Simulation summary

We ran r2SCAN on monoclinic Mn2Pd8Zn in C2/m and found that its energy of formation is -0.37 eV per atom.

When rhombohedral Na2PdNpO6 in R-3 is calculated with r2SCAN, the energy of formation is -1.98 eV per atom.

In the lab, Sr(NH2)2 (I41/amd) shows a formation enthalpy of -83.2 kcal/mol (298 K). When monoclinic Sr(NH2)2 in P21/c is calculated with r2SCAN, the energy of formation is -0.65 eV per atom.

We ran r2SCAN on tetragonal AuGeP2 in I-42d and found that its energy of formation is 0.00 eV per atom.

We ran r2SCAN+rVV10 on rhombohedral SrCaPtAl in R3m and found that its energy of formation is -0.68 eV per atom.

We ran r2SCAN+rVV10 on Tl8SI3Cl3 in R-3m and found that its energy of formation is -0.79 eV per atom.

We ran r2SCAN on CoNiRhIr in R3m and found that its energy of formation is 0.05 eV per atom.

We ran r2SCAN+rVV10 on monoclinic TlAgAcBr5 in C2/c and found that its energy of formation is -1.43 eV per atom.

We ran r2SCAN+rVV10 on C4H12AgNSe5 in Cc and found that its energy of formation is -0.12 eV per atom.

When Ni4CdP3 in Imm2 is calculated with r2SCAN, the energy of formation is -0.44 eV per atom.

When rhombohedral NaPaSe2 in R-3m is calculated with r2SCAN+rVV10, the energy of formation is -1.49 eV per atom.

When SrZn2AsN in Cmcm is calculated with r2SCAN, the energy of formation is -0.57 eV per atom.